Compound; Space group; System; Theory; Remark; Result
rhombohedral MnPt2Sn4; R-3m; (10-11) facet, 11.1-Å-thick slab; HSE06; -; "density of states within about 0.2 eV of the Fermi level 0.336 states/eV per atom; largest spin moment on one atom 4.414 μB"
Sc2AgGa; P4/mmm; -; PBEsol; -; "density of states within about 0.2 eV of the Fermi level 0.712 states/eV per atom; mean Fermi velocity 3.277 10⁵ m/s; shear modulus (Hill average) 39.10 GPa; Young's modulus (Hill average) 102.3 GPa; elastic constant C11 118.3 GPa; elastic constant C12 64.99 GPa"
orthorhombic Zr3SiO; Cmcm; (100) facet, 7.0-Å-thick slab; r²SCAN+SOC; -; density of states within about 0.2 eV of the Fermi level 0.656 states/eV per atom
trigonal Co6PdNi; P3m1; (11-20) facet, 6.3-Å-thick slab; HSEsol; doubtful: the cells may be in different spin or electronic states, so their differences needn't come from the stated change; "density of states within about 0.2 eV of the Fermi level 0.178 states/eV per atom; spin polarisation near the Fermi level 12.75 %; largest spin moment on one atom 2.218 μB"
MgLaZn2In; I-4m2; (100) surface, 6.6 Å film; r2SCAN; doubtful; density of states within about 0.2 eV of the Fermi level 0.769 states/eV per atom
rhombohedral Ir3Al4; R-3m; -; LDA; -; density of states within about 0.2 eV of the Fermi level 0.425 states/eV per atom
orthorhombic Ti3CoSi2; Pnnm; (001) facet, 11.2-Å-thick slab; AM05; -; density of states within about 0.2 eV of the Fermi level 1.021 states/eV per atom
tetragonal MgInAl; P4/nmm; (100) facet, 10.8-Å-thick slab; r²SCAN+rVV10; -; density of states within about 0.2 eV of the Fermi level 0.502 states/eV per atom